Compound & Space group & System & Method & Remark & Result \\
\hline
Sr2Pd2Ga & - & (100) film, about 10 Å thick (on the ordered crystal's own axes), with Eu for the outermost Sr & DFT-PBEsol & doubtful & density of states within about 0.2 eV of the Fermi level 1.210 states/eV per atom \\
TiCoPtAl & R3m & neutral Ti vacancy, 32-atom cell & DFT-r2SCAN & doubtful: the moment doesn't fit the electron count, so bands are partly filled on this k-mesh & net spin moment of the cell 0.961 μB; largest spin moment on one atom 1.740 μB \\
rhombohedral La6 O12 Ta1 & R$\bar{3}$ & - & DFT-r2SCAN & - & density of states within about 0.4 eV of the Fermi level 0.870 states/eV per atom \\
triclinic ordered In$_{0.25}$Al$_{0.75}$As & P1 & - & DFT-PBEsol & - & hole mass (harmonic mean over directions) 0.189 m_e \\
trigonal Cd1 I2 & P$\bar{3}$m1 & sheet, 3 layers thick & HSE03 & - & mean electron mass 0.44 m_e \\
orthorhombic Al1 O3 Y1 & Pnma & selenium at the aluminum position (SeAl), 1 of 8 replaced & DFT-PBEsol & - & substitution energy 9.90 eV \\
orthorhombic Ga3 Sr1 Zn1 & Fmm2 & - & PET-OMat-S (machine-learned potential) & - & shear modulus (Hill average) 19.37 GPa; Young's modulus (Hill average) 50.54 GPa; Poisson's ratio (Hill average) 0.304; longitudinal speed of sound in a polycrystal 3.502 km/s; transverse speed of sound in a polycrystal 1.858 km/s; elastic Debye temperature 222.6 K \\
KIrF6 & R-3m & - & SevenNet-0 (machine-learned potential) & - & lowest optical phonon at the zone centre (negative if imaginary) -41.86 cm⁻¹ \\
monoclinic Pt1 S1 Te1 & C2/m & neutral sulfur on the tellurium site (STe), pure-element reservoirs, 36-atom supercell & SOGGA11 & doubtful: it includes the strain energy of another functional's geometry & defect formation energy 0.58 eV \\
V$_{2}$AlC MAX phase & P6$_{3}$/mmc & molybdenum at the aluminum position ($\mathrm{Mo_{Al}}$), 1 of 8 replaced & DFT (LDA) & - & density of states within about 0.4 eV of the Fermi level 0.586 states/eV per atom \\
triclinic Hf14 Ir19 Pd2 Sc14 & P1 & near pair & DFT-HSE06 & - & density of states within about 0.4 eV of the Fermi level 0.255 states/eV per atom \\
(100) monoclinic Ni2 Pt1 surface & C2/m & 3.9 Å thin film & DFT-r2SCAN & - & density of states within about 0.2 eV of the Fermi level 0.826 states/eV per atom; spin polarisation near the Fermi level -55.95 %; largest spin moment on one atom 1.151 μB \\